Calculated properties

At the rev-vdW-DF2//r2SCAN+rVV10 level, adsorbed BCl3 on amorphous SiO2 at an OH coverage of 4.1 groups per nm² (not dissociated, surface concentration 0.69E14 cm-2) (remark: the same calculation in r2SCAN+rVV10 missed its lab check; one small patch, and a learned potential made the glass; the surface is metastable, as it has a lower form) shows an energy of adsorption, negative when adsorption is favorable of -0.71 eV. At the ωB97X-D3(BJ) level, gaseous TiCl4(NH3)⁻ (doublet, anion of: amminetetrachlorotitanium) shows a largest Cl–Ti–N bond angle of 177 deg. According to PW6B95-D3(BJ)//ωB97X-D3(BJ), the gas-phase ligand exchange Ir(acac)(CO)2 + AlH3 → IrH(CO)2 + AlH2(acac) (acac: acetylacetonate) (remark: not checked against measurements; part of the path wasn't followed, so the barrier may be higher) has an enthalpy of the singlet transition state for step 1 of 2 relative to the separated reactants at 298 K of -58.7 kJ/mol. According to r2SCAN-D4/SMD//B3LYP-D4 with 12 explicit outer waters, the equilibrium in water between reactants [Cu(H2O)4]⁺ + C3H4N2 and products [Cu(C3H4N2)(H2O)3]⁺ + H2O (ligand, in any protonation state: pyrazole) (remark: the same calculation in ωB97M-V/SMD missed its lab check; the method's mean absolute error on like measurements is 1.9 log units) has a log10 of the association constant at 25 °C of 8.8. According to PBEsol on r2SCAN+rVV10 geometries, a free-standing (101) film of 8 cation layers cut from non-polar orthorhombic (Pbcn) ZrO2 (indexed on a 5.0 × 5.6 × 5.2 Å cell, with 2 H2O taken up on each face per 41 Å² cell) (remark: not checked against measurements; the Pbcn crystal isn't quite a minimum; it may have no barrier to the lower form; sensitive to the arrangement of H; only metastable) has an abs(E_vac(top face) − E_vac(bottom face)) of 0.00 eV. At the HSE06 (partly with r2SCAN force constants) + T-matrix and Boltzmann transport level, As replacing In in ZnInGaO4 (IGZO) (space group R3m, rhombohedral) (1 × 10²⁰ neutral defects per cm³, ordered configuration, averaged over crystal directions) (remark: the same calculation in r2SCAN missed its lab check; the real, disordered material conducts heat much less well) shows a κL (300 K, boundary MFP 20 nm) of 5.15 W/m·K, a κL (300 K, boundary MFP 100 nm) of 8.78 W/m·K and a κL (300 K, boundary MFP 1000 nm) of 14.8 W/m·K. According to DLPNO-CCSD(T)/CBS//B3LYP-D4 plus ωB97M-V/SMD solvation, the aqueous cleavage of the Si-C bond of Si(OH)3-CH2NH2 (a cluster model of a low-k film, as made or after a plasma) by acid hydrolysis with H3O⁺ (1 M etchant, 3 more waters treated explicitly, associative channel) (remark: this method missed its lab check) has a Gibbs energy of activation at 25 °C taken as the largest increase from the reactants or any preceding minimum of 165.8 kJ/mol and a log₁₀(k_TST/s⁻¹) per bond (25 °C, [etchant] = 1 M) of -16.3. At the RPBE level, Si diffusion along the Σ9 (221)[1-10] symmetric tilt grain boundary in fcc Cu (remark: the same calculation in r2SCAN missed its lab check) shows a diffusion activation energy along [1-10], including any defect formation of 0.94 eV, a diffusion activation energy along [11-4], including any defect formation of 1.23 eV, a minimum activation energy over directions, referenced to bulk diffusion of -0.62 eV and an activation enthalpy of s·δ·Dgb relative to volume diffusion, lowest-energy direction of -0.82 eV. At the PBEsol on rescaled r2SCAN geometries level, an isolated [001] nanowire with a diameter of 1.02 nm, made of MoSi2 (moly disilicide) (space group I4/mmm, tetragonal) (Mo16Si32 per period, 48 atoms in total) (remark: not checked against measurements) shows an energy per atom relative to the bulk crystal at 0 K of 0.827 eV atom⁻¹ and an excess energy normalized by the nominal surface area at 0 K of 2.55 J/m2. At the r2SCAN molecular dynamics level, a struck C lattice atom in SiC (carborundum) (space group F-43m, cubic) (27.1 eV PKA bonded to 4 Si, 184-atom supercell, 0 K, recoil along [0.75 0.4 1], 54° from the direction to a bonded neighbor, impact parameter 1.0 Å relative to the C atom 2.9 Å ahead, single trajectory) shows a distance between the recoiling atom and its original site 270.61 fs into the recoil of 5.63 Å. At the HSE06 level, N at an interstitial site in c-indium sesquioxide (charge +1, spin 1, about C1 symmetry, nucleus: In with 6 O at 2.09 to 2.36 Å and 1 N at 2.33 Å, 2.33 Å from the atom with the most spin) (remark: the isotropic part lacks core polarization) shows a ¹¹⁵In hyperfine A-tensor eigenvalue with the smallest absolute value of -23.9 MHz, a principal ¹¹⁵In hyperfine coupling constant of intermediate magnitude of -33.9 MHz and an A(¹¹⁵In) principal value (largest in magnitude) of -36.1 MHz. According to r2SCAN+rVV10, one Mn atom on suspended single-layer 1T-PtSe2 with a closest-spaced pair of V_Se, one per face (remark: this method missed its lab check; a lower state that displaces an atom of the sheet isn't counted) has a binding strength at the deepest site, measured from the isolated atom (positive if bound) of 4.34 eV, an energy at the most stable site relative to bulk Mn of -0.89 eV and an energy relative to an adatom on the pristine sheet at its deepest site of -2.28 eV. According to ωB97X-D3(BJ), gaseous Ir(Me-amd)2⁺ (singlet, cation of: bis(N,N'-dimethylacetamidinato)iridium) (remark: a ground state's spin is unsure) has an energy of zero-point vibrations of 7.261 eV. At the HISS level, a Si DB backed by three O atoms near the Si0.75Ge0.25(001)/SiO2 interface, Si0.75Ge0.25 strained to Si (3.6 Å into the amorphous SiO2 from interface 2, total charge 0, reaction: Si-Cl + H2O → Si-OH + HCl) (remark: one path at one site in one model; not checked against measurements) shows a transition-state energy relative to the isolated neutral passivated site and gas-phase H2O of 1.22 eV and an EFS relative to isolated neutral passivated site + H2O(g) of -0.23 eV. At the HSE06 (partly with r2SCAN force constants) + T-matrix and Boltzmann transport level, W on Al's site in alpha-Al2O3 (space group R-3c) (charge +3, no free-carrier scattering, averaged over directions) (remark: the same calculation in r2SCAN missed its lab check on dopants that give free carriers; the defect's scattering is probably a little low) shows a phononic thermal conductivity at 300 K with 1 × 10¹⁷ defects per cubic centimeter of 37.3 W/m·K, a kL (300 K, defect conc. 1e18 cm⁻³) of 36.9 W/m·K, a phonon contribution to the thermal conductivity at 300 K with 1 × 10¹⁹ defects per cm³ of 33.8 W/m·K, a kph (300 K, defect conc. 1e20 cm⁻³) of 22.6 W/m·K and a phonon heat conductivity for 1 × 10²¹ defects per cubic centimeter at 300 K of 8.78 W/m·K. At the HISS + transition-state theory with r2SCAN prefactors level, O vacancy in amorphous In–Ga–Zn–O with a cation ratio In:Ga:Zn of 2:1:1 (171-atom cell, configuration 3) (remark: a learned potential made the glass; not checked against measurements; the highest saddle's energy is only estimated) shows a log10 D (cm²/s) at 100 °C, EF at the CBM, with trapping in charge state 0 of -20.0, a log10 D (cm²/s) at 200 °C, EF at the CBM, with trapping in charge state 0 of -15.7, a log10 D (cm²/s) at 300 °C, EF at the CBM, with trapping in charge state 0 of -13.0 and a log10 D (cm²/s) at 400 °C, EF at the CBM, with trapping in charge state 0 of -11.0. At the G0W0@r2SCAN + r2SCAN relaxation energies level, Zr replacing B in zinc-blende boron monophosphide (space group F-43m, cubic) (remark: less sure for a partly filled d or f shell; not converged with the cell's size; not checked against measurements) shows a transition level ε(0/+1) measured from the VBM of 1.78 eV. At the r2SCAN level, SiGe (F-43m) with Sb on 1.56% of the Si sites (3.7×10²⁰ cm⁻³) (ordered alloy, periodic array of neutral dopants, at the undoped r2SCAN lattice, no spin-orbit coupling) (remark: not checked against measurements) shows a Fermi energy measured from the bottom of the conduction band of 0.147 eV. According to r2SCAN+rVV10, mixed H/Cl-terminated Si(110), made from the one-H-per-top-Si-atom surface by replacing 2.4 H per nm² with Cl (surface unit cell of 1.25 nm²) has a q_Si from Bader analysis before modification, averaged over surface Si that will bond to 1 added Cl of 0.67 e, a q_Si from Bader analysis, averaged over surface Si with 1 bonded added Cl, after modification of 0.54 e, an initial mean bond distance to back-bonded Si neighbours, intact bonds, for surface Si that takes up 1 added Cl of 2.346 Å and a mean Si–Si back-bond length after modification, intact back bonds of surface Si bonded to 1 added Cl of 2.346 Å. At the r2SCAN level, an O atom (bonded to 1 In and 2 Zn; 3.79 Å from the defect) at an O vacancy (charge +2; the missing O was bonded to 1 In, 1 Ga and 1 Zn; nearest metals Zn at 2.1 Å, Ga at 2.4 Å, In at 2.5 Å, In at 3.0 Å and Zn at 3.0 Å) in amorphous mixed oxide of indium, gallium and zinc in the atomic proportions 4:2:3 (remark: such values missed their lab check; a learned potential made the glass) shows an oxygen-17 quadrupolar coupling C_Q of -3.74 MHz and an asymmetry parameter η of the electric field gradient tensor of 0.84. According to r2SCAN-D4//ωB97M-V, the gas-phase reaction Hf(MeCp)Et3 → Hf(MeCp)HEt2 + C2H4 (remark: not checked against measurements; the saddle lies below the separated products) has a ΔH‡ (298 K), one step of 103.6 kJ/mol. According to r2SCAN ΔSCF on r2SCAN+rVV10 geometries, an F atom (bonded to Si of the surface) of reacted hexafluorobutadiene (split into C4F5 (on N) and F (on Si)) on amorphous Si3N4 with NH2 and NH surface densities of 4.3 and 4.3 nm⁻², respectively (adsorbed at a surface density of 0.86 × 10¹⁴ per cm²) (remark: not checked against measurements; one small patch, and a learned potential made the glass; the surface is metastable, as it has a lower form; other products may be lower) has a F 1s core-level binding energy shift ΔEB referenced to F in the 1.31 Å F–C bond of the free C4F6 molecule of -5.09 eV, an initial-state part of the F 1s shift (relative to F bonded to C in gaseous C4F6, 1.31 Å from its heavy neighbour) of -3.74 eV and a final-state (screening) part of the F 1s shift (relative to F bonded to C in gaseous C4F6, 1.31 Å from its heavy neighbour) of -1.35 eV. According to r2SCAN-D4//ωB97X-D3(BJ), the gas-phase ion-pair formation e⁻ + IrCl3 → IrCl2⁺ + Cl⁻ + e⁻ (remark: not checked against measurements) has a thermochemical threshold at 0 K of 8.87 eV. At the r2SCAN + harmonic transition-state theory level, a Si dangling orbital (•Si≡Ge2Si) in the near-interface region of HfO2/SiO2 on (001)-oriented Si0.75Ge0.25 strained to the Si lattice (0.6 Å into the Si0.75Ge0.25 from interface 4, the lower (001) face of Si0.75Ge0.25 against SiO2, total charge +1, reaction: Si-H + H in a bond of the channel → bare Si + H2) (remark: one path at one site in one model; a lower spin state wasn't relaxed; only H's modes are counted; no tunnelling; the same calculation in HSE06 missed its lab check) shows a hydrogen-to-deuterium isotope effect on the forward reaction rate at 125 °C of 2.2, a hydrogen-to-deuterium isotope effect on the forward reaction rate at 400 °C of 1.7, a kr,H/kr,D at 125 °C of 2.5 and a kr,H/kr,D at 400 °C of 2.2.